Formula & System & Theory & Remark & ¹⁷O quadrupole coupling constant (C_Q) [MHz] \\
\hline
amorphous InGaZnO₄ quenched at 3 K/ps & O atom (bonded to 1 In and 2 Ga; 3.59 Å from the defect) at interstitial H (charge -1; as a hydroxyl; nearest metals Zn at 2.3 Å, Ga at 2.3 Å, In at 2.5 Å, Ga at 2.8 Å and In at 2.8 Å) & LAK on r2SCAN geometries & such values missed their lab check; a learned potential made the glass; it may ionize in a larger cell; metals trap two of the electrons, and in HSE06 such forms are almost never as stable as charge +1 & 5.86 \\